DFT results

Compound	Symmetry	System	Method	Remark	Defect formation energy E^f for a mid-gap Fermi level [eV]
Ba2Si5N8	Pmn21	P_{Si} defect, 2a site at x = 0, y = 0.95, z = 0.69, growth conditions giving the lowest defect formation energy	r2SCAN with HSE06 band edges	-	-0.13
InGa7O12	P-1	Sn on In's site, in the growth that favours it most	r2SCAN with HSE06 band edges	-	-1.15
BiSiTe3	R-3	O on Te's site, in the growth that favours it most	r2SCAN+rVV10 with HSE06 band edges	-	2.33
CdGa4As4Se	R3m	V_{Ga} defect, 3a site at x = 0, y = 0, z = 0.2, growth conditions giving the lowest defect formation energy	r2SCAN with HSE06 band edges	further charges may be stable	2.60
Ba2BiInSe5	Cmc21	Mg_{In} defect, at the chemical potential limit most favorable to the defect	r2SCAN+rVV10 with HSE06 band edges	further charges may be stable	-0.01
MgHgTe2	I-42d	interstitial H, in the growth that favours it most	r2SCAN+rVV10 with HSE06 band edges	-	1.65
TlCd(NO2)3	R3	Cd_{i} defect, equilibrated with the crystal's decomposition phases	r2SCAN with HSE06 band edges	further charges may be stable	3.42
La2GaN3	C2/c	Mg_{La} defect, Wyckoff site 8f, x = 0.24, y = 0.21, z = 0.85, chemical potentials fixed by the decomposition phases	r2SCAN with HSE06 band edges	-	1.67